DFT results

| Crystal | Symmetry | Functional | Result |
|---|---|---|---|
| Ba2GaRuO6 | Fm-3m | r2SCAN | field gradient Vzz (O) 10.9 ×10²¹ V/m²; field gradient's asymmetry (O) 0.01; quadrupole coupling size (O) 6.72 MHz; highest NQR line (O) 2.02 MHz |
| BaZnIn3 | I4mm | r2SCAN | elastic constant (C11) 70.2 GPa; elastic constant (C12) 19.6 GPa; elastic constant (C13) 36.4 GPa; elastic constant (C33) 71.2 GPa; elastic constant (C44) 32.3 GPa; elastic constant (C66) 27.5 GPa |
| V2CrAs4 | C2/m | r2SCAN | site moments (V) 0.91 μB; site moments (Cr) 2.51 μB |
| NpPuN3 | C2/m | r2SCAN | electrons per atom (filled shells, Pu 5f) 5.0; band centre from the Fermi level (filled shells, Pu 5f) -1.69 eV; electrons per atom (filled shells, N 2p) 3.6; band centre from the Fermi level (filled shells, N 2p) -3.25 eV |